Computed values

| Formula | Space group | System | Functional | Remark | Result |
|---|---|---|---|---|---|
| BaLiTeF | P4/nmm | ε_biax = -1.6% in the (110) plane | PET-MAD-S 1.6 (machine-learned potential) | - | E_strained − E_unstrained 2.570 meV per atom; average in-plane stress (σxx + σyy)/2 (tensile > 0) -1.073 GPa |
| ilmenite-type MnTiO3 | - | ε_biax = -1.5% in the (0001) plane | rigid-ion Morse (force field) | - | E_strained − E_unstrained 5.890 meV per atom; average in-plane stress (σxx + σyy)/2 (tensile > 0) -5.712 GPa |
| chalcopyrite MgSiN2 | I-42d | -1.2% biaxial strain in the (001) plane | LDA | - | E_strained − E_unstrained 1.631 meV per atom; average in-plane stress (σxx + σyy)/2 (tensile > 0) -2.101 GPa |
| Ba2TiSnO6 | P4/mmm | biaxially strained by +2.4% in the (001) plane, cell otherwise fixed | optB88-vdW | - | E_strained − E_unstrained 16.40 meV per atom; average in-plane stress (σxx + σyy)/2 (tensile > 0) 7.869 GPa |
| CdI2-type HfSe2 | - | sheared by +1.5% between the [11-20] and [0001] axes | optB88-vdW | - | E_strained − E_unstrained 0.175 meV per atom; shear stress component 0.147 GPa |
| wurtzite CdSe | P63mc | +2.25% shear strain between [11-20] and [1-100] | PBE | - | E_strained − E_unstrained 0.656 meV per atom; shear stress component 0.318 GPa |
| Cs2CrCl4 | I4/mmm | ε_biax = -1% in the (001) plane | SevenNet-l3i5 (machine-learned potential) | - | E_strained − E_unstrained 0.668 meV per atom; average in-plane stress (σxx + σyy)/2 (tensile > 0) -0.330 GPa |
| ordered PbHf0.5Ti0.5O3 | I4/m | +3% uniaxial strain parallel to [100] | MACE-MPA-0 (machine-learned potential) | - | E_strained − E_unstrained 6.763 meV per atom; uniaxial stress σ (positive in tension) 5.379 GPa |
| RuCuAl4 | Cmmm | +2% biaxial strain in the (100) plane, other dimensions held | LDA | doubtful | E_strained − E_unstrained 10.63 meV per atom |
| La2Ni2In | P4/mbm | sheared by +2.25% between the [100] and [001] axes | MACE-MPA-0 (machine-learned potential) | - | E_strained − E_unstrained 1.244 meV per atom; shear stress component 0.778 GPa |
| ZnCdO2 | Cm | -1% biaxial strain in the (010) plane | PBE | - | E_strained − E_unstrained 1.248 meV per atom; average in-plane stress (σxx + σyy)/2 (tensile > 0) -1.288 GPa |
| InGaO3 | Cm | -3% uniaxial strain parallel to [010] | PBE+D3 | - | E_strained − E_unstrained 7.589 meV per atom; uniaxial stress σ (positive in tension) -6.594 GPa |